Calculated properties

* NbTi2PbO6 (space group Fm-3m, #225), under 8 GPa: DFT-PBEsol calculated band gap 0.00 eV
* PbCdSeTe (space group P4/nmm, #129): DFT-PBEsol calculated band gap 0.00 eV